First-principles data

BaCa₂S₃ in P3̄m1, #164 by GGA-PBEsol => bulk modulus B 55 GPa
Mg₂Pd₃Si in R3̄m, #166 by SevenNet-l3i5 (machine-learned potential) => bulk modulus B 119 GPa
Cs₄STe in R3̄m, #166 by PET-OMat-S (machine-learned potential) => bulk modulus B 11 GPa
LiSr2NTe in P4/mmm by PET-OMAD-S (machine-learned potential) => bulk modulus B 49 GPa
Zr₄AgSnC₂ in P6̄m2, #187 by GGA-PBEsol => bulk modulus B 132 GPa
silver bismuth telluride in R3̄m, #166 by GGA-PBEsol => bulk modulus B 59 GPa
CaYAsS in R3m, #160 by GGA-PBEsol => bulk modulus B 66 GPa
LaPdGa₃ in I4mm, #107 by GGA-PBEsol => bulk modulus B 93 GPa
AuAgF6 in R-3 by GGA-PBEsol (remark: doubtful: two programs disagree under PBEsol) => bulk modulus B 15 GPa
Ba2IrPtO6 in Fm-3m by PET-OMat-S (machine-learned potential) (remark: not the ground state) => bulk modulus B 135 GPa
Zr5Ru3 in P4/mmm by MACE-MPA-0 (machine-learned potential) => bulk modulus B 164 GPa
NbZnPt₂ in P4/mmm, #123 by PET-OMat-S (machine-learned potential) => bulk modulus B 214 GPa